At the HSE06 ΔSCF on r2SCAN geometries level, a hydroxyl's O at interstitial H (charge -1; with two electrons trapped on metals) in amorphous In-Zn-O with In:Zn = 1:1 (remark: a learned potential made the glass; without the cell's charged background, about 0.2 eV higher per unit of positive charge; most sites may ionize in a larger cell; some sites aren't minima in HSE06; most sites include a lasting rearrangement of the glass; most sites are probably less stable than at charge +1) shows a mean O 1s core-level binding-energy shift over 16 sites (relative to the O mean in the defect-free film) of 1.05 eV, an O 1s BE shift vs. the defect-free film's O mean (lowest of 16 sites) of 0.04 eV, an O 1s core-level shift (CLS) from the mean O 1s BE of the defect-free film, maximum across 16 sites of 1.79 eV, an O 1s core-level binding energy shift relative to the O average in the defect-free film, averaged over the 6 sites bonded to 2 In and 1 Zn of 1.00 eV and an average O 1s binding energy shift of the 5 O atoms coordinated by 3 In, with respect to the O average in the defect-free film of 1.38 eV. At the LAK ΔSCF on r2SCAN geometries level, an O atom (neighbours In at 2.04 Å (which has 5 O), In at 2.05 Å (5 O), In at 2.09 Å (4 O); 2.63 Å from the defect) at interstitial H (charge -1; as H on metal; nearest metals In at 1.9 Å, In at 2.3 Å, Zn at 2.6 Å, Zn at 2.9 Å and In at 3.2 Å) in amorphous In-Zn-O with In:Zn = 5:1 (remark: not checked against measurements; a learned potential made the glass; usually not the lowest form at this charge; without the cell's charged background, about 0.2 eV higher per unit of positive charge) shows an O 1s core-level binding energy shift relative to the O average in the defect-free film of -0.32 eV.